Compound & Space group & Method & Result \\
\hline
AuYSr & P4/nmm & DFT-r2SCAN & lightness (L*) 76; CIELAB a* (+ red, − green) 5; b* 13; CIE 1976 a,b chroma 14 \\
Pt$_{2}$Mg$_{2}$Ca & P4/mbm & DFT-r2SCAN & ratio of absorption cross-section to particle volume for a small sphere suspended in water at wavelengths of 400 to 700 nm 24 μm²/μm³; ratio of absorption cross-section to particle volume for a small sphere suspended in water at wavelengths of 700 to 1350 nm 4.6 μm²/μm³ \\